DFT results

Crystal; Symmetry; System; Method; Remark; Result
Fr2Sb2As; Fmmm; -; HSE; -; electron effective mass 1.30 m_e
Ti2FeRuAl4; P-4m2, no. 115; -; SCAN; doubtful: it includes the strain energy of another functional's geometry; energy of mixing from TiRuAl2 and TiFeAl2 in the F-43m structure 1.140 meV/atom
(100)-oriented Yb3Co surface; Pnma, no. 62; 14.3 Å film; r²SCAN; -; work function 2.8 eV
La2Ni2Ga; C2/c; (010) surface, 11.0 Å film; HSE; doubtful: it includes the strain energy of another functional's geometry; surface energy 1.1 J/m2